N(CH3)2-precovered (3.9 nm⁻²), Si-terminated NbSi2(10-12) with adsorbed SiH3SiH2SiH2, cell cross-section 1.53 nm^2 by rev-vdW-DF2 (remark: the layer rearranges into a higher form than its reference, and a lower one may exist; an adsorbate has partly split; an adsorbed state may be short-lived) => d_min(Si_ads-Si_surf) 2.35 Å, d_min(Si–Nb), adsorbate Si to surface Nb 2.66 Å, d_min(H–Nb), adsorbate H to surface Nb 1.88 Å, d_max(Si-H) within the adsorbate 1.74 Å, r_max(Si–Si), adsorbate-internal bonds 2.82 Å
SiH2Cl adsorbed on Ni/Si-terminated NiSi(111) precovered with 2.6 PF3 per nm², 1.16 nm² cell by rev-vdW-DF2 => d_min(Si_ads-Si_surf) 2.37 Å, Si-H bond length of the adsorbed species 1.49 Å, Si-Cl bond length of the adsorbed species 2.10 Å